First-principles data

We ran PBE0-D3(BJ) on gaseous Ga(NMe2)(OiPr)2 and found that its Ga-N bond length (central atom to ligand) is 1.799 Å, its Ga-O bond length (central atom to ligand) is 1.772 Å, its q_IAO of the central Ga is 1.10 e and its Q_Bader of the central Ga is 1.79 e. When gaseous Ga(NH2) (name: amidogallium) is calculated with ωB97X-D3(BJ), the distance between the gallium and nitrogen atoms is 1.868 Å. When the first transition state in the aqueous cleavage of the Ga-N bond of [Ga(OH)3-NH2]⁻ (a cluster model of GaN in an alkali) by F⁻ (3 further explicit waters, etchant at 1 mol/L, a path on which the metal first binds the new group; at this point: Ga-F forms) is calculated with B3LYP-D4/C-PCM (remark: continuum solvation is poor at so high a charge), the internuclear distance of the scissile Ga–N bond to the leaving group is 1.991 Å, the imaginary frequency magnitude is 89 cm^-1, the internuclear distance of the nascent Ga–F bond is 2.615 Å and the angle between the forming bond and the leaving-group bond is 81 deg. When the intermediate in the aqueous cleavage of the Ga-N bond of [Ga(OH)3-NH2]⁻ (a cluster model of GaN in an alkali) by HF (3 further explicit waters, etchant at 1 mol/L, a path on which the metal first binds the new group; at this point: with the bond whole and a new group other than water on the metal) is calculated with B3LYP-D4/C-PCM, the internuclear distance of the scissile Ga–N bond to the leaving group is 2.123 Å, the Ga-F bond length (entering group) is 1.978 Å and the angle θ between the newly formed bond and the bond to the leaving group (LG) is 177 deg. We ran B3LYP-D4/C-PCM on the first transition state in the wet etching of GaN by Cl⁻(aq), modeled as Ga-N bond breaking in the Ga(OH)2(H2O)-NHGa(OH)2(H2O) cluster (3 further explicit waters, etchant at 1 mol/L, a path on which the metal first binds the new group; at this point: Ga-Cl forms and H transfer) and found that its internuclear distance of the scissile Ga–N bond to the leaving group is 1.985 Å, its imaginary frequency magnitude is 607 cm^-1, its internuclear distance of the nascent Ga–Cl bond is 2.753 Å and its angle between the forming bond and the leaving-group bond is 85 deg. We ran ωB97X-D3(BJ) on gaseous Ga(NHMe)⁺ (doublet, cation of: (methylamido)gallium) and found that its distance between the gallium and nitrogen atoms is 2.239 Å. When the first transition state in the aqueous cleavage of the Ga-N bond of [Ga(OH)3-NH2]⁻ (a cluster model of GaN in an alkali) by HF with H3O⁺ (3 further explicit waters, etchant at 1 mol/L, its parts already together, a path on which the metal first binds the new group; at this point: Ga-F forms) is calculated with B3LYP-D4/C-PCM, the internuclear distance of the scissile Ga–N bond to the leaving group is 2.016 Å, the imaginary frequency magnitude is 86 cm^-1, the internuclear distance of the nascent Ga–F bond is 2.696 Å and the angle between the forming bond and the leaving-group bond is 172 deg. When the intermediate (IM) on the aqueous-phase pathway for Ga–N bond breaking by HBr in the Ga(OH)2(H2O)-NHGa(OH)2(H2O) cluster model of GaN (3 further explicit waters, etchant at 1 mol/L, its parts already together, a path on which the metal first binds the new group; at this point: with the bond whole and a new group other than water on the metal) is calculated with B3LYP-D4/C-PCM, the internuclear distance of the scissile Ga–N bond to the leaving group is 1.963 Å, the Ga-Br bond length (entering group) is 2.387 Å and the angle θ between the newly formed bond and the bond to the leaving group (LG) is 108 deg. When gaseous Ga(NMe2) is calculated with PBE0-D3(BJ), the Ga-N bond length (central atom to ligand) is 1.873 Å, the q_IAO of the central Ga is 0.34 e and the Q_Bader of the central Ga is 0.58 e. We ran ωB97X-D3(BJ) on gaseous Ga(NMe2)2 (name: bis(dimethylamido)gallium) and found that its centre-to-ligand Ga–N distance is 1.851 Å and its ∠N–Ga–N is 116 deg. When the ligand-exchange channel of the gas-phase GaF3 + SiH3N(CH3)2 reaction leading to Ga(N(CH3)2)F2 + SiH3F is calculated with ωB97X-D3(BJ), the distance between the newly bonded Ga and N atoms in the first product is 1.79 Å, the MBO of the newly formed Ga–N bond in product 1 is 1.23, the Hirshfeld charge of Ga in the first product is 0.70 e, the r_Si–F (new bond in product 2) is 1.61 Å, the Mayer bond order between the newly bonded Si and F atoms in the second product is 1.06 and the q_Hirshfeld(Si) in product 2 is 0.43 e. When the transition state in the aqueous cleavage of the Ga-N bond of Ga(OH)2(H2O)-NHGa(OH)2(H2O) (a cluster model of GaN) by water (helped by NH3) (3 further explicit waters, etchant at 1 mol/L, hydrolysis; at this point: Ga-N breaks) is calculated with B3LYP-D4/C-PCM, the internuclear distance of the scissile Ga–N bond to the leaving group is 2.877 Å and the imaginary frequency magnitude is 109 cm^-1. We ran B3LYP-D4/C-PCM on the second transition state in the aqueous cleavage of the Ga-N bond of Ga(OH)2(H2O)-NHGa(OH)2(H2O) (a cluster model of GaN) by oxalic acid (3 further explicit waters, etchant at 1 mol/L, a path on which the metal first binds the new group; at this point: Ga-O forms) and found that its internuclear distance of the scissile Ga–N bond to the leaving group is 1.949 Å, its imaginary frequency magnitude is 51 cm^-1, its internuclear distance of the nascent Ga–O bond is 3.079 Å and its angle between the forming bond and the leaving-group bond is 65 deg. When the intermediate in the aqueous cleavage of the Ga-N bond of GaCl2(H2O)-NH2 (a cluster model of GaN) by HBr (3 further explicit waters, etchant at 1 mol/L, its parts already together, a path on which the metal first binds the new group; at this point: with the bond whole and a new group other than water on the metal) is calculated with B3LYP-D4/C-PCM, the internuclear distance of the scissile Ga–N bond to the leaving group is 1.983 Å, the Ga-Br bond length (entering group) is 2.353 Å and the angle θ between the newly formed bond and the bond to the leaving group (LG) is 108 deg.